DFT results

Within WC, the (010) surface of SiC (Cm) (5.9 Å film) is found to have an electron affinity of 4.56 eV. In the lab, SiC (4H, P63mc) shows an electron affinity of 3.5 eV (300 K).

The neutral point defect V_Ti (next to 6 N) in CGaNTi3 (P-3m1) (supercell size: 48 atoms) was studied in GGA-PBEsol, where its density of states within about 0.4 eV of the Fermi level equals 0.357 states/eV per atom.

Al2CuTi(11-20) (R-3m) (4.2 Å thick film) was studied in HSE06 (remark: doubtful: it includes the strain energy of another functional's geometry), where its surface energy equals 1.36 J/m².

Within LDA, Ga5P4Sb(100) (I-4) (17.6 Å thick film) is found to have a computed smallest direct gap of 1.139 eV.

Within HSE06, the (010) surface of Ni3Cu (C2/m) (4.9 Å film) (remark: doubtful: the run may have ended in a false, metastable or unconverged electronic or spin state) is found to have a magnetic moment of 0.69 μB per atom.

Within PET-OMat-S (machine-learned potential), the neutral point defect H_i in In2ScZn (Cmcm) (pure-element reservoirs, 32-atom supercell) is found to have a formation energy of 0.44 eV.

The point defect Re_Mo (site 2 of 2) in beta′-molybdenum trioxide (1 of 8 replaced) was studied in HSE06 (remark: doubtful: the cell isn't fully relaxed), where its computed widest gap near the Fermi level equals 0.372 eV and its computed gap between filled and empty levels equals 0.000 eV. When undoped MoO3 (Pnma) is measured, the optical gap is 3.05 eV (approximate).

Within r²SCAN+D3(BJ)-ATM, Ag3ScZn2(10-10) (P6_3/mmc) (7.7 Å thick film) is found to have a surface energy of 1.39 J/m².